Simulation summary

With r²SCAN+SOC, we obtain for VW₂HfC₄ [P4/mmm] a ΔE_f of -0.29 eV per atom.
Calculations on AlZr₂Ag [P4/mmm] with DFT-r2SCAN yield a ΔE_f of -0.29 eV per atom.